First-principles data

Crystal	System	Theory	Remark	Result
a-In-Zn-O (cation ratio In:Zn = 5:1)	O atom (bonded to 4 In; 3.54 Å from the defect) at an O vacancy (charge 0; the missing O was bonded to 3 In; nearest metals In at 1.8 Å, In at 1.9 Å, In at 2.4 Å, Zn at 3.0 Å and In at 3.8 Å)	LAK on r²SCAN geometries	such values missed their lab check; a learned potential made the glass	¹⁷O quadrupolar coupling constant C_Q 1.21 MHz
Si0.5Ge0.5(100)-(2×1), with one H on each dimer atom	etch step (*Ge)(*Si)SiF2 + HF(g) + H2O(g) → (*Ge)SiF3 + *SiH + H2O(g) (HF breaking the Si-Si back bond, with H2O as the proton's relay; once the site has reacted with 1 HF), at the Si that starts bonded to F at 1.60, F at 1.61, Si at 2.35 and Ge at 2.39 Å, whose 2.35 Å bond breaks, 1.22 nm² cell	r²SCAN+rVV10	this method missed its lab check on barriers; a lower path may exist; one random arrangement of the alloy	Ea (from the adsorbed state) 1.19 eV; relative TS energy (separated reactants = 0) 0.32 eV; reverse barrier from the adsorbed products 1.77 eV
Zn and Ti co-doped wurtzite GaN (8.33% and 8.33% of cation sites, respectively)	(0001) film at 0% biaxial strain, one quasi-random Ga40Zn4Ti4N48 cell, uniform polarization reversal through the layered hexagonal structure	HSE06 on r²SCAN+rVV10 geometries	-	calculated bandgap energy (at the transition state) 2.94 eV
wurtzite gallium nitride	gallium-site rhenium (ReGa), charge +2, spin 1, about C3v symmetry, nucleus: N with 1 Re at 1.92 Å and 3 Ga at 2.02 to 2.04 Å, 1.92 Å from the atom with the most spin, mean of 3 alike	PBEsol on HSE06 geometries	-	¹⁴N isotropic hyperfine coupling constant -1.22 MHz; nitrogen-14 anisotropic hyperfine parameter (A∥ − a)/2 -1.10 MHz; ¹⁴N quadrupole coupling constant e²qQ/h 0.14 MHz; Voronoi atomic spin population ρ 0.097 electrons
non-crystalline In–Ga–Zn oxide with [In]:[Ga]:[Zn] = 3:1:1	O atom (neighbours Ga at 1.94 Å (which has 4 O), Zn at 2.06 Å (4 O), In at 2.20 Å (5 O), In at 2.40 Å (5 O); 2.63 Å from the defect) at an O vacancy (charge +2; the missing O was bonded to 3 In; nearest metals In at 2.2 Å, In at 2.5 Å, In at 3.1 Å, Ga at 3.5 Å and In at 3.5 Å)	LAK with a full core hole on r²SCAN geometries	such values missed their lab check; a learned potential made the glass	ΔE_onset (O K-edge XAS, relative to the same atom without the defect) -0.27 eV; defect-induced shift of the same atom's O K-edge absorption centroid -0.13 eV
interstitial H atom in the vicinity of the a-HfO2/a-Al2O3 interface	1.0 Å into the amorphous Al2O3 from interface 1, bonded to 1 O at charge +1, bonded to 1 Al + 1 Hf at charge -1	TASK	one site in one model; a metastable level in HSE06; the H stays a proton, with its electrons on the stack's own atoms; the same calculation in HSE06 missed its lab check	E(+1/0) − EV, with EV of amorphous HfO2 4.85 eV; E(0/-1) − EV, with EV of amorphous HfO2 1.32 eV
Ir(acac)(CO)2* → Ir(CH3C(O)CC(CH3)O)(CO)2* + H* on Ir(211) with a NH precoverage of 7.7 per nm²	1.82 nm² cell, acac: acetylacetonate	r²SCAN+rVV10//rev-vdW-DF2	the same calculation in rev-vdW-DF2 missed its lab check on clean surfaces' barriers; it may split as it lands; the barrier may be far too high, as the path may not begin at the reactant's lowest pose	activation energy from the adsorbed reactant 0.70 eV
Sn_Hf substitutional defect in amorphous Hf41Si11N48	mean over sites	RPBE on r²SCAN geometries	not checked against measurements; a learned potential made the glass; other atoms move most in some hops; some hops end in hardly any well; sites were chosen for an easy hop of the host's atom	hopping barrier to a neighbouring vacant Hf site 0.66 eV